According to r²SCAN on r²SCAN+rVV10 geometries, a Cl atom (in BCl2; bonded to B, and to Ru of the surface; one of 2 alike) of the adsorbed product of the step BCl3 → BCl2* + Cl* on bare Ru(0001) (coverage 0.99 per nm²) (remark: the product may have lower forms) has a Bader charge of Cl (ground state) of -0.61 e, a Bader charge of Cl (with the core hole, counting its charge) of -0.06 e and an adsorbate's gain of Bader electrons with the core hole (which overstates the charge transfer) of 0.68.
At the HSE06 level, the P_Si–F_O pair in low quartz (SiO2) (charge +1, spin 1/2, about C1 symmetry, nucleus: P with 3 O at 1.53 to 1.55 Å, part of the defect and with the most spin) (remark: this charge is never the stable one; the isotropic part lacks core polarization) shows a principal ³¹P hyperfine value (smallest in size) of 2711 MHz, a principal ³¹P hyperfine value (middle in size) of 2712 MHz and a principal ³¹P hyperfine value (largest in size) of 3265 MHz.
According to HISS, interstitial H in amorphous InGaZnO4 of low density (5.24 g/cm³) (168-atom sample no. 6, Fermi level at the conduction band minimum, against ½H2) (remark: a learned potential made the glass; the activation energy is too high, to judge by measurements) has a lowest formation energy plus long-range migration barrier (charge +1) of 0.92 eV.
At the HSE06 level, the point defect Fe_Ti in anatase TiO2 (I41/amd, no. 141) (charge -1, spin 5/2, about D2d symmetry, nucleus: Ti with 6 O at 1.87 to 1.99 Å, 3.75 Å from the atom with the most spin, mean of 4 alike) shows a net spin on the atom (in its Voronoi cell) of 0.021 electrons, a net s spin on the atom (in its PAW sphere) of 0.001 electrons, a net p spin on the atom (in its PAW sphere) of 0.002 electrons and a net d spin on the atom (in its PAW sphere) of 0.022 electrons.
According to rev-vdW-DF2, Mo((CH3)3CN)2 adsorbed on Mo(321) (remark: this method missed its lab check) has a formation energy (against Mo(s), CH4(g), NH3(g) and H2(g)) of 2.09 eV.
At the r²SCAN+rVV10 level, rearranged F-containing amorphous HfO2 after adsorption of 1.7 HF/nm² (in-plane supercell area: 1.20 nm2) (remark: a rebuilt layer, which a real surface needn't reach; from a provisional projection; one patch of a glass that a learned potential made) shows a mean F-Hf ICOHP (added F bonded to 2 Hf, with at least one of those over 0.6 Å above it) of -4.03 eV and a mean F-Hf bond order ICOBI (added F bonded to 2 Hf, with at least one of those over 0.6 Å above it) of 0.41.
According to r2SCAN, an O atom (bonded to 3 In and 1 Zn; 2.79 Å from the defect) at an O vacancy holding two H (charge 0; as two H on metals; the missing O was bonded to 3 In; nearest metals In at 2.0 Å, In at 2.1 Å, In at 2.3 Å, In at 2.8 Å and In at 3.3 Å) in amorphous InZnO_x (In/Zn = 5/1) (remark: such values missed their lab check; a learned potential made the glass; the sign means little, as η is near 1) has a quadrupole coupling C_Q of ¹⁷O of -1.79 MHz and a field-gradient asymmetry η of 0.98.
At the rev-vdW-DF2 level, the band of the Ge-H stretch of GeH2 bonded to two Si (4 modes per cell) at the reacting site before the step H* + H* → H2(g) (with one atom from each of two neighbouring top atoms that aren't dimerised (GeH-H and GeH-H); each site atom also has an outer H) on hydrogen-covered 2×1 silicon (001) surface (slab model with a cell area of 2.4 nm²) shows a harmonic wavenumber (intensity-weighted mean) of 2011 cm-1.
At the transition-state theory on optB88-vdW//r²SCAN+rVV10 level, the reaction BuPO3H2 → O2P(OH)Bu* + H* (by O-H scission; BuPO3H2 = butylphosphonic acid) on model native oxide of W: a-WO3, 4.1 OH nm⁻² (in-plane cell area 1.46 nm², pressure of the gas 10 Pa) (remark: r2SCAN+rVV10 missed its lab check on sticking probabilities; a lower path may exist; one patch of a glass that a learned potential made; the product can fall back, so it assumes a further step that takes 1 s; the product is barely a minimum; with estimated vibrations) shows a log10 of the net rate per site in s⁻¹, ignoring competing reactions (150 °C) of -6.8, a log10 of the net rate per site in s⁻¹, ignoring competing reactions (250 °C) of -5.7, a log10 of the net rate per site in s⁻¹, ignoring competing reactions (350 °C) of -6.5 and a log10 of the net rate per site in s⁻¹, ignoring competing reactions (450 °C) of -7.9.
According to r²SCAN+rVV10, a 2-atom Ta cluster on Cu(100) (lowest form found, unreacted with the surface) (remark: this method missed its lab check) has a binding energy per atom against isolated adatoms (positive if bound) of 1.08 eV, an energy to detach one atom as an isolated adatom of 2.16 eV, an energy per atom relative to the bulk metal of 2.63 eV and a binding energy per atom against free atoms (positive if bound) of 5.68 eV.
According to HSE06, a Si dangling bond (backed by two Si and one Ge) with added OH near the interface of HfO2/SiO2 on Si0.75Ge0.25(001) strained to Si (0.5 Å into the Si0.75Ge0.25 from interface 1, the upper (001) face of Si0.75Ge0.25 against SiO2) (remark: one site in one model) has a net spin moment (charge state 0) of 0.00 μB.
At the PBE0-D3(BJ) level, the gas-phase reaction Zn(NMe2)2 → ZnH(NMe2) + MeN=CH2 (remark: not checked against measurements) shows an activation enthalpy at 298 K (one step) of 173.6 kJ/mol and an activation entropy at 298 K and 1 bar (one step) of 7 J/(mol K).
According to harmonic transition-state theory on rev-vdW-DF2, the reaction AlH3(N(CH3)3)* → AlH3* + N(CH3)3* on Al-terminated θ-CuAl2(001) precovered with 1.1 dmap per nm² (1.83 nm² cell, dmap: 1-dimethylamino-2-propoxide) (remark: this method missed its lab check on clean surfaces' barriers; the surface itself rearranges; no saddle was found on the path; may be too fast, as any rise to the separated fragments isn't counted) has a log10 of the forward rate constant in s⁻¹ (200 °C) of 8.7, a log10 of the forward rate constant in s⁻¹ (300 °C) of 9.8, a log10 of the forward rate constant in s⁻¹ (400 °C) of 10.6 and a log10 of the reaction probability per collision from the gas (300 °C, if the layer doesn't block it) of 0.0.
According to r²SCAN+rVV10, a C atom (bonded to 2 H and 2 C; C-C 1.52 Å) of gaseous butylphosphonic acid (BuPO3H2) (free gas-phase molecule) has a bond length C-H of 1.10 Å.
At the r2SCAN level, an O atom (bonded to 1 In and 2 Ga; 2.97 Å from the defect) at interstitial H (charge +1; as a hydroxyl; nearest metals Zn at 2.5 Å, Zn at 2.5 Å, In at 2.5 Å, Ga at 2.8 Å and Ga at 2.8 Å) in amorphous indium gallium zinc oxide with an atomic ratio of In:Ga:Zn = 4:2:3 (remark: not checked against measurements; a learned potential made the glass; without the cell's charged background, about 0.2 eV higher per unit of positive charge; with the core hole its sign may differ) shows an initial-state O 1s binding-energy shift (relative to its element's mean in the defect-free film) of 0.03 eV and an initial-state O 1s binding-energy shift (relative to the same atom without the defect) of 0.04 eV.
According to r²SCAN+rVV10, HNMe2 adsorbed on amorphous Al2O3 with 7.2 OH per nm² (0.90 intact molecules per nm²) (remark: one small patch, and a learned potential made the glass; the surface is metastable, as it has a lower form) has a deformation energy of the surface of 0.58 eV, a deformation energy of the adsorbate of 0.04 eV, an interaction energy of the deformed adsorbate and surface of -2.13 eV and a nonlocal dispersion term of the adsorption energy of -0.29 eV.
At the r²SCAN on HSE06 geometries level, the point defect Ti_i in 4H-SiC (P63mc, no. 186) (4H polytype, charge +1, spin 3/2, about C3v symmetry, nucleus: Ti with 6 C at 2.12 to 2.34 Å and 6 Si at 2.22 to 2.47 Å, part of the defect and with the most spin) (remark: transition-metal guests' couplings missed their lab check; much of the isotropic part may be the PAW potential's error; the orbital term is left out, and may be large; in a test radical the isotropic part was over 25% off the all-electron value) shows an isotropic ⁴⁷Ti hyperfine coupling a of 6.57 MHz.
According to r²SCAN+rVV10, a freestanding (101)-oriented Hf0.5Zr0.5O2 thin film 8 cation layers thick, cut from the ferroelectric orthorhombic Pca2_1 phase ([001] polar axis, alternating Hf/Zr cation planes, F⁻ adsorption on the positive face and F-for-O substitution on the negative face, 3 of each per 74 Å² (1×2) cell) (remark: not checked against measurements; the k-mesh can miss a band edge) has an electron affinity (from the bulk band edge, polarization's positive face) of 3.10 eV and an electron affinity (from the bulk band edge, polarization's negative face) of 2.78 eV.